DFT results

Mg2STe [Cm], (010) surface, 4.3 Å film
functional: HSE06
calculated energy band gap: 3.8 eV

NiAs-type SnCu [P63/mmc], Co substituting for Cu, 1 in 16
functional: PBEsol
unit-cell parameter a: 4.085 angstrom
cell parameter along the c axis: 5.007 angstrom
average of the 8 shortest interatomic distances from the doping site: 2.570 angstrom
change in average atomic volume: -1.324 %

γ-Y2Si2O7 [P2_1/c, No. 14]
functional: AM05
remark: doubtful: it includes the strain energy of another functional's geometry
formation energy from the elements: -3.2 eV/atom

Al6P5N [P31m]
functional: PBE
remark: doubtful
average electron effective mass: 0.39 m_0